When a Ga atom (bonded to 4 O and 1 H; to 4 O without the defect; 1.80 Å from the defect) at interstitial H (charge -1; as H on metal; nearest metals Zn at 1.8 Å, Ga at 1.8 Å, In at 2.1 Å, In at 2.7 Å and Zn at 3.1 Å) in InGaZnO4 in the amorphous phase is calculated with r²SCAN (remark: not checked against measurements; a learned potential made the glass; usually not the lowest form at this charge; without the cell's charged background, about 0.2 eV higher per unit of positive charge; with the core hole its sign may differ), the initial-state Ga 1s binding energy relative to the average for gallium in the defect-free film is -0.16 eV and the initial-state Ga 1s core-level binding energy shift relative to the same atom in the defect-free structure is -0.11 eV.